SnGe2Si (space group Cm), +1.5% uniaxial strain along [100]; PBE; longest Si–neighbour distance in the first coordination sphere 2.647 Å; average transverse strain -0.249 %
In2GeSiO7 (space group Cm), +1% uniaxial strain along [010]; PBEsol; longest Si–neighbour distance in the first coordination sphere 1.658 Å; average transverse strain -0.345 %
orthorhombic ZrTiSi$_{4}$ (space group Pmmn), +2% biaxial strain in the (010) plane; r²SCAN; longest Si–neighbour distance in the first coordination sphere 2.856 Å; out-of-plane strain ε$_{⊥}$ for the (010) orientation -0.979 %
WGeSiO6 (space group P2), -0.8% biaxial strain in the (010) plane; rev-vdW-DF2; longest Si–neighbour distance in the first coordination sphere 1.678 Å; out-of-plane strain ε$_{⊥}$ for the (010) orientation 0.979 %
orthorhombic Si$_{7}$C (space group Amm2); r²SCAN; longest Si–neighbour distance in the first coordination sphere 2.388 Å
NaAlSi$_{2}$O$_{6}$ jadeite, -0.75% biaxial strain in the (001) plane; r²SCAN; longest Si–neighbour distance in the first coordination sphere 1.641 Å; out-of-plane strain ε$_{⊥}$ for the (001) orientation 0.381 %
CoPtNi2Si4 (space group Pm), +2% biaxial strain in the (001) plane; r²SCAN; longest Si–neighbour distance in the first coordination sphere 2.650 Å; out-of-plane strain ε$_{⊥}$ for the (001) orientation -1.779 %
CrB-type YSi (space group Cmcm); PBE; longest Si–neighbour distance in the first coordination sphere 2.503 Å